crystal & symmetry & case & theory & result \\
\hline
Ag$_4$SnSe$_5$ & I4/m & (001) slab, 5.5 Å film & BEEF-vdW & density of states within about 0.2 eV of the Fermi energy 0.556 states/eV per atom \\
Ta$_5$Mo & C2/m & (100) slab, 19.6 Å film & DFT-PBEsol & density of states within about 0.2 eV of the Fermi energy 0.995 states/eV per atom \\
TiSnSe$_4$ & C2/m & free-standing 2D crystal, 2 layers & HSE06+D3(BJ) & density of states within about 0.2 eV of the Fermi energy 0.166 states/eV per atom \\
Ti4PtZn & - & (101) film, about 9 Å thick, with Nb for the outermost Ti & HSE03 & density of states within about 0.2 eV of the Fermi energy 0.749 states/eV per atom \\
ScMoC$_2$ & - & (11$\bar{2}$0)-oriented slab, about 8 Å thick (on the ordered crystal's own axes) & DFT-r2SCAN & density of states within about 0.2 eV of the Fermi energy 0.547 states/eV per atom \\
V5Cu & Cmmm & - & DFT-r2SCAN & density of states within about 0.2 eV of the Fermi energy 1.122 states/eV per atom \\
Zr$_4$TaC$_4$ & I4/m & - & r²SCAN+SOC & density of states within about 0.2 eV of the Fermi energy 0.441 states/eV per atom \\
Ni$_4$ZnO$_5$ & - & (001)-oriented slab, about 7 Å thick ({110} on the underlying cubic axes), with Mn for the outermost Ni & PBEsol+SOC & density of states within about 0.2 eV of the Fermi energy 0.386 states/eV per atom; largest single-site spin moment (m$_{max}$) 4.237 μB; maximum on-site orbital magnetic moment (absolute value) 0.122 μB \\